Calculated properties

| Formula | System | Functional | Remark | IR intensity per cell from the dynamic dipole normal to the surface [km/mol] |
|---|---|---|---|---|
| α-quartz SiO2(0001) with 9.7 geminal silanols per nm² | band of the Si-O stretch of O bonded to Hf and Si (mixed with the Hf-O stretch of O bonded to Hf and Si; one mode per cell) at the reacting site after the step O-H* + HfCl4 → O-HfCl3* + HCl, 1.4 nm² cell | rev-vdW-DF2 | not checked against measurements; the product may have lower forms | 190 |